DFT results

r²SCAN gives LiBeP [No. 129] an E$_{form}$ of -0.67 eV/atom.
r²SCAN predicts that Cu$_{2}$MgSiTeSe$_{3}$ [No. 8] has an E$_{form}$ of -0.55 eV/atom.
r²SCAN predicts that SrCaAl$_{2}$Si$_{2}$N$_{6}$ [No. 1] has an E$_{form}$ of -1.49 eV/atom.
r²SCAN predicts that Ti3NbC4 [Cmmm] has an E$_{form}$ of -0.92 eV/atom.
r²SCAN predicts that BiScTeO$_{6}$ [No. 163] has an E$_{form}$ of -1.96 eV/atom.
r2SCAN+U predicts that Ag2CuMnO4 [P2/m] has an E$_{form}$ of -1.02 eV/atom.
r2SCAN+rVV10 predicts that Ba$_{4}$TeSe$_{2}$S [No. 74] has an E$_{form}$ of -2.31 eV/atom.
r2SCAN+U predicts that Ba$_{2}$YFeO$_{5}$ [No. 14] has an E$_{form}$ of -2.95 eV/atom.
r²SCAN gives SrPtIrO6 [P312] an E$_{form}$ of -1.31 eV/atom.
r²SCAN predicts that CaBiO$_{3}$ [No. 146] has an E$_{form}$ of -2.00 eV/atom.
r²SCAN gives Pb3Ti2O7 [I4/mmm] an E$_{form}$ of -2.26 eV/atom.
r2SCAN+rVV10 predicts that GeSe [No. 166] has an E$_{form}$ of -0.24 eV/atom. In the lab, GeSe (Pnma) shows a formation enthalpy of -50.3 kJ/mol (298.15 K).
r2SCAN+rVV10 gives AgCdInSe$_{3}$ [No. 8] an E$_{form}$ of -0.56 eV/atom.
r²SCAN gives Na$_{3}$BiO$_{4}$ [No. 13] an E$_{form}$ of -1.53 eV/atom. In the lab, it shows a formation enthalpy of -291 kcal/mol (298 K).
r2SCAN+rVV10 gives K$_{2}$NiAs$_{2}$ [No. 63] an E$_{form}$ of -0.53 eV/atom.
r²SCAN gives Al$_{2}$CO [No. 166] an E$_{form}$ of -1.42 eV/atom.
r2SCAN+rVV10 gives FrAuCl$_{3}$ [No. 139] an E$_{form}$ of -1.30 eV/atom.
r²SCAN gives Aurivillius-phase Bi$_{2}$W$_{2}$O$_{9}$ [No. 60] an E$_{form}$ of -1.99 eV/atom.
r²SCAN predicts that Na$_{6}$PbO$_{5}$ [No. 107] has an E$_{form}$ of -1.43 eV/atom.
r2SCAN+rVV10 gives HgZn3Se4 [Pmn21] an E$_{form}$ of -0.67 eV/atom.
r2SCAN+rVV10 gives PdGeSe$_{3}$ [No. 12] an E$_{form}$ of -0.35 eV/atom.
r²SCAN predicts that LaMgAuP$_{2}$ [No. 156] has an E$_{form}$ of -1.07 eV/atom.
r²SCAN gives CaMg$_{2}$Al$_{2}$N$_{4}$ [No. 8] an E$_{form}$ of -1.27 eV/atom.
r²SCAN predicts that Mg$_{3}$Nb$_{2}$O$_{8}$ [No. 12] has an E$_{form}$ of -2.95 eV/atom.